Al (Fm-3m), Fe migration by the vacancy mechanism, on Al's site, paired with a vacancy of Al by PBEsol on r2SCAN geometries (remark: not checked against measurements) → migration energy for three-dimensional diffusion 1.36 eV, highest saddle-point energy for solute jumps, relative to the most stable solute–vacancy pair 1.36 eV, binding energy of the solute–vacancy pair (positive values mean binding) 0.01 eV
elemental tantalum (Ta) (Im-3m), Be<sub>i</sub> migration by optB86b-vdW on r2SCAN geometries (remark: not checked against measurements; activation energies built on it missed their lab check) → migration energy for three-dimensional diffusion 0.28 eV
titanium disilicide (TiSi<sub>2</sub>) (Cmcm), tin diffusion via vacancies, replacing silicon, paired with a silicon vacancy, with a < c < b by RPBE on r2SCAN geometries (remark: not checked against measurements; activation energies built on it missed their lab check) → energy barrier for migration parallel to [100] 0.79 eV, upper limit of the migration energy within the (010) plane 0.80 eV, upper bound on the migration barrier for three-dimensional diffusion 2.23 eV, highest saddle-point energy for solute jumps, relative to the most stable solute–vacancy pair 0.29 eV
diffusion of the pair of substitutional S and a vacancy on Ru sites in bulk CsCl-type RuAl by RPBE (remark: not checked against measurements; the defect's lowest form includes an antisite, and might come apart; a path might leave an antisite behind) → diffusion barrier 1.96 eV
Ti<sub>2</sub>AlC (P6<sub>3</sub>/mmc), cadmium diffusion via vacancies, Al-site substitutional–vacancy pair, vacancy also on the Al site by optB86b-vdW on r2SCAN geometries (remark: not checked against measurements; activation energies built on it missed their lab check) → migration energy in the (001) plane 0.79 eV, highest saddle-point energy for solute jumps, relative to the most stable solute–vacancy pair 0.54 eV
MoC (P-6m2), Cd migration by the vacancy mechanism, on Mo's site, paired with a vacancy of Mo by r²SCAN (remark: not checked against measurements; activation energies built on it missed their lab check) → migration energy in the (001) plane 3.71 eV, upper bound on the migration barrier for three-dimensional diffusion 3.82 eV, highest saddle-point energy for solute jumps, relative to the most stable solute–vacancy pair 2.04 eV
diffusion of the pair of substitutional Ag and a vacancy on Al sites in bulk CsCl-type IrAl by GGA-PBEsol (remark: not checked against measurements) → diffusion barrier 2.81 eV
Mo<sub>3</sub>Al (Pm-3n), gold diffusion via vacancies, Mo-site substitutional–vacancy pair, vacancy also on the Mo site by r²SCAN (remark: not checked against measurements; an upper bound; activation energies built on it missed their lab check) → energy barrier for migration parallel to [010] 3.68 eV, upper bound on the migration barrier for three-dimensional diffusion 4.12 eV, highest saddle-point energy for solute jumps, relative to the most stable solute–vacancy pair 2.51 eV
zirconium(IV) carbide (ZrC) (Fm-3m), Si<sub>i</sub> migration by r²SCAN (remark: not checked against measurements) → migration energy for three-dimensional diffusion 2.26 eV, dissolution energy of Si at the rate-limiting saddle point (reference: bulk silicon) 7.08 eV
diffusion of the interstitial O along the Σ3 (111)[1-10] symmetric tilt grain boundary in fluorite NiSi2 by r²SCAN (remark: not checked against measurements) → barrier height for diffusive migration along [1-10] 1.80 eV, barrier height for diffusive migration along [11-2] 1.80 eV, lowest-direction migration energy relative to bulk 0.84 eV, migration barrier in the easiest direction minus the bulk's, plus the segregation energy -0.87 eV
MgO (Fm-3m), Be migration by the interstitial mechanism, path: the lowest for long-range travel, charge +2 by r²SCAN (remark: not checked against measurements) → activation energy for migration 2.28 eV, migration volume ΔV<sub>m</sub> = ∂E<sub>m</sub>/∂P 4.8 Å^3, lowest slope of migration energy vs. tensile biaxial strain in the (001) plane among hop orientations -255 meV/%, maximum ∂E<sub>m</sub>/∂ε<sub>biax</sub> over orientations, (001) plane, tensile strain positive 23 meV/%, smallest signed change in migration barrier per unit tensile strain over all orientations, uniaxial stress along [110] -195 meV/%, maximum strain derivative of the migration barrier over orientations, uniaxial stress along [110] (tensile strain positive) 11 meV/%
dititanium nitride (Ti<sub>2</sub>N) (P4<sub>2</sub>/mnm), Ir<sub>i</sub> migration by PBEsol on r2SCAN geometries (remark: not checked against measurements; a lower, disordered structure isn't counted) → energy barrier for migration parallel to [001] 0.42 eV, migration energy for three-dimensional diffusion 2.23 eV, dissolution energy of Ir at the rate-limiting saddle point (reference: bulk iridium) 4.57 eV
zinc-blende ZnS (F-43m), La migration by the interstitial mechanism, path: the lowest for long-range travel, charge +3 by HSE (remark: not checked against measurements) → activation energy for migration 0.85 eV, migration volume ΔV<sub>m</sub> = ∂E<sub>m</sub>/∂P 3.1 Å^3, lowest slope of migration energy vs. tensile biaxial strain in the (001) plane among hop orientations -15 meV/%, maximum ∂E<sub>m</sub>/∂ε<sub>biax</sub> over orientations, (001) plane, tensile strain positive -8 meV/%, smallest signed change in migration barrier per unit tensile strain over all orientations, uniaxial stress along [110] -43 meV/%, maximum strain derivative of the migration barrier over orientations, uniaxial stress along [110] (tensile strain positive) 31 meV/%
copper dialuminide (CuAl<sub>2</sub>) (I4/mcm), potassium diffusion via vacancies, Al-site substitutional–vacancy pair, vacancy also on the Al site by optB86b-vdW on r2SCAN geometries (remark: not checked against measurements; activation energies built on it missed their lab check) → energy barrier for migration parallel to [001] 1.88 eV, upper bound on the migration barrier for three-dimensional diffusion 1.88 eV, highest saddle-point energy for solute jumps, relative to the most stable solute–vacancy pair 1.74 eV
rhodium aluminide (RhAl) (Pm-3m), chromium diffusion via vacancies, Al-site substitutional–vacancy pair, vacancy also on the Al site by PBEsol on r2SCAN geometries (remark: not checked against measurements; activation energies built on it missed their lab check) → migration energy for three-dimensional diffusion 2.99 eV, highest saddle-point energy for solute jumps, relative to the most stable solute–vacancy pair 2.99 eV
fcc nickel, diffusion of nickel-site tungsten via nickel vacancies, path: the lowest for long-range travel by GGA-PBEsol → activation energy for migration 1.32 eV
platinum dialuminide (PtAl<sub>2</sub>) (Fm-3m), silver diffusion via vacancies, Al-site substitutional–vacancy pair, vacancy also on the Al site by optB86b-vdW on r2SCAN geometries (remark: not checked against measurements; activation energies built on it missed their lab check) → migration energy for three-dimensional diffusion 0.88 eV, highest saddle-point energy for solute jumps, relative to the most stable solute–vacancy pair 0.54 eV
trinickel silicide (Ni<sub>3</sub>Si) (Pm-3m), Be<sub>i</sub> migration by r²SCAN (remark: not checked against measurements) → migration energy in the (001) plane 0.75 eV, migration energy for three-dimensional diffusion 0.80 eV, dissolution energy of Be at the rate-limiting saddle point (reference: bulk beryllium) 3.11 eV
rhombohedral lanthanum aluminum oxide (R-3c), Ar<sub>i</sub> migration, path: the lowest for long-range travel, charge 0 by GGA-PBEsol (remark: not checked against measurements) → activation energy for migration 0.98 eV
Nb2N (P-31m), K migration by the vacancy mechanism, on Nb's site, paired with a vacancy of Nb by r²SCAN (remark: not checked against measurements; activation energies built on it missed their lab check) → migration energy in the (001) plane 4.61 eV, upper bound on the migration barrier for three-dimensional diffusion 4.84 eV, highest saddle-point energy for solute jumps, relative to the most stable solute–vacancy pair 3.96 eV
tetragonal germanium oxide, Cr<sub>i</sub> migration, path: the lowest for long-range travel along one line, charge +3 by GGA-PBEsol (remark: not checked against measurements) → activation energy for migration 1.61 eV
ditantalum carbide (Ta<sub>2</sub>C) (P-3m1), rhenium diffusion via vacancies, Ta-site substitutional–vacancy pair, vacancy also on the Ta site by optB86b-vdW on r2SCAN geometries (remark: not checked against measurements; a structure wasn't relaxed in its final electronic state; activation energies built on it missed their lab check) → migration energy in the (001) plane 3.82 eV, upper bound on the migration barrier for three-dimensional diffusion 3.99 eV, highest saddle-point energy for solute jumps, relative to the most stable solute–vacancy pair 3.82 eV
diffusion of the O interstitial or interstitialcy along the Σ5 (310)[001] symmetric tilt grain boundary in rock-salt TiN by RPBE (remark: not checked against measurements) → barrier height for diffusive migration along [001] 2.54 eV, barrier height for diffusive migration along [1-30] 2.37 eV, lowest-direction migration energy relative to bulk 1.49 eV, migration barrier in the easiest direction minus the bulk's, plus the segregation energy -2.93 eV
Au (Fm-3m), Nb migration by the vacancy mechanism, path: the lowest for long-range travel, on Au's site, paired with a vacancy of Au by RPBE → activation energy for migration 1.49 eV
dinickel silicide (Ni<sub>2</sub>Si) (Pnma), chromium diffusion via vacancies, replacing nickel, paired with a nickel vacancy, b the shortest and c the longest axis by optB86b-vdW on r2SCAN geometries (remark: not checked against measurements; activation energies built on it missed their lab check) → energy barrier for migration parallel to [010] 1.43 eV, upper limit of the migration energy within the (100) plane 1.74 eV, upper bound on the migration barrier for three-dimensional diffusion 1.81 eV, highest saddle-point energy for solute jumps, relative to the most stable solute–vacancy pair 1.19 eV
diffusion of the pair of substitutional P and a vacancy on Al sites along the Σ5 (310)[001] symmetric tilt grain boundary in L12 Al3Sc by r²SCAN (remark: not checked against measurements) → barrier height for diffusive migration along [001] 1.87 eV, barrier height for diffusive migration along [1-30] 2.09 eV, lowest-direction migration energy relative to bulk 0.58 eV, migration barrier in the easiest direction minus the bulk's, plus the segregation energy -1.52 eV
diffusion of the pair of substitutional Sb and a vacancy on Si sites along the (101) twin boundary in MnP-type NiSi by r²SCAN (remark: not checked against measurements) → barrier height for diffusive migration along [010] 1.40 eV, barrier height for diffusive migration along [-101] 1.43 eV, lowest-direction migration energy relative to bulk -0.08 eV, migration barrier in the easiest direction minus the bulk's, plus the segregation energy -0.45 eV
W vacancy on the Si/W-terminated (110) surface of C11b WSi<sub>2</sub>, ideal bulk-truncated surface by RPBE (remark: the same calculation in r2SCAN missed its lab check on pure metals' adatoms; its lowest form is Si vacancy plus Si on W's site; this ideal face wouldn't be stable in equilibrium) → E<sub>m∥</sub>, migration barrier in the [-110] direction 1.81 eV
RuSi (Pm-3m), Cr migration by the vacancy mechanism, on Si's site, paired with a vacancy of Si by r²SCAN (remark: not checked against measurements; activation energies built on it missed their lab check) → migration energy for three-dimensional diffusion 3.97 eV, highest saddle-point energy for solute jumps, relative to the most stable solute–vacancy pair 3.97 eV
titanium carbosilicide (Ti<sub>3</sub>SiC<sub>2</sub>) (P6<sub>3</sub>/mmc), Fe<sub>i</sub> migration by RPBE on r2SCAN geometries (remark: not checked against measurements) → migration energy in the (001) plane 0.55 eV, upper bound on the migration barrier for three-dimensional diffusion 5.57 eV, dissolution energy of Fe at the rate-limiting saddle point (reference: bulk iron) 1.47 eV
rhodium monosilicide (RhSi) (Pnma), rhenium diffusion via vacancies, replacing rhodium, paired with a rhodium vacancy, b the shortest and c the longest axis by RPBE on r2SCAN geometries (remark: not checked against measurements; activation energies built on it missed their lab check) → energy barrier for migration parallel to [010] 2.81 eV, upper limit of the migration energy within the (001) plane 2.96 eV, upper bound on the migration barrier for three-dimensional diffusion 3.65 eV, highest saddle-point energy for solute jumps, relative to the most stable solute–vacancy pair 2.81 eV
zirconium (Zr) (P6<sub>3</sub>/mmc), bismuth diffusion via vacancies, Zr-site substitutional–vacancy pair, vacancy also on the Zr site by optB86b-vdW on r2SCAN geometries (remark: not checked against measurements) → migration energy in the (001) plane 0.72 eV, upper bound on the migration barrier for three-dimensional diffusion 0.88 eV, highest saddle-point energy for solute jumps, relative to the most stable solute–vacancy pair 0.72 eV, binding energy of the solute–vacancy pair (positive values mean binding) 0.26 eV